Computed values

GGA-PBEsol gives rutile-type TiO2 with 1 substitutional Al on the Ti sublattice and 1 interstitial H per 8-formula-unit cell (most energetically favorable configuration examined, (101) film epitaxially constrained to the SnO2 lattice, symmetry P1, ideal rutile parent-cell axes) (remark: not checked against measurements; for one orientation of the dopants; the film keeps a shear from its dopants' order) a lattice constant a of 4.845 Å, a lattice constant b of 4.706 Å and a lattice constant c of 2.907 Å. ωB97M-V//r2SCAN+rVV10 predicts that the reaction O-H* + O-Ta(NMe2)4* → (O)2Ta(NMe2)3* + HNMe2 (later ligand exchange; following O-H* + Ta(NMe2)5 → O-Ta(NMe2)4* + HNMe2; the grafted Ta is bonded to one O and one OH of the surface) on amorphous Ta2O5 with 4.7×10¹⁴ OH/cm² (1.27 nm² surface cell) (remark: not checked against measurements; one patch of a glass that a learned potential made) has a reaction energy (to the separated products) of 0.21 eV, a reaction energy (to the separated products, at the best site found) of -0.08 eV, a reaction energy (to the adsorbed products, before desorption) of -1.01 eV and a desorption energy of the gaseous product of 1.22 eV. r2SCAN molecular dynamics gives the recoil ejection of GaCl from the surface of pristine GaAs(110) after an uptake of 3.0 Cl atoms nm⁻² (single trajectory, E_recoil = 5.882 eV, GaCl with its bridging ligands kicked collectively along the outward normal, 3 Ga–As + 1 Cl–Ga bonds to the surface, Ga depth 1.91 Å below the top atom, cell area 1.35 nm², 0 K) a force pulling the GaCl back (at 232.96 fs) of 0.26 eV/Å. r2SCAN ΔSCF on r2SCAN+rVV10 geometries gives an O atom (bonded to C; one of 5 alike) of intact adsorbed dicobalt hexacarbonyl tert-butylacetylene on fluorinated (-111) surface of monoclinic HfO2 with 18.3 F atoms per nm² (adsorption density 0.76 nm⁻²) (remark: not checked against measurements; the surface is metastable, as it has a lower form; a bond of the surface opens; less sure, as electrons probably drifted into a level that the hole pulls down) a core-level O 1s binding-energy shift (relative to O bonded to C in gaseous CCTBA) of -0.03 eV and a final-state (screening) part of the O 1s shift (relative to O bonded to C in gaseous CCTBA) of -0.76 eV.